First-principles data

At the r2SCAN meta-GGA level, TcAl₂ [Immm] shows a ΔEf of -0.46 eV atom⁻¹.
According to r²SCAN+rVV10, Li₄MgSb₂ [R3m] has a ΔEf of -0.71 eV atom⁻¹.
At the r2SCAN meta-GGA level, Cu₄In [I4/m] shows a ΔEf of 0.01 eV atom⁻¹.
At the r2SCAN meta-GGA level, HfZrCoAs [P2₁/m] shows a ΔEf of -0.80 eV atom⁻¹.
At the r²SCAN+rVV10 level, InIBr [C2] shows a ΔEf of -0.72 eV atom⁻¹.
According to HSE06 hybrid DFT, olivine-type CaMnGeO₄ has a ΔEf of -2.29 eV atom⁻¹.
At the HSEsol level, In₄Se₃S₂ [P2₁/m] shows a ΔEf of -0.59 eV atom⁻¹.
According to r2SCAN meta-GGA, Mg₁₅Hf₄₈MnN₁₆ [Fmm2] has a ΔEf of -0.75 eV atom⁻¹.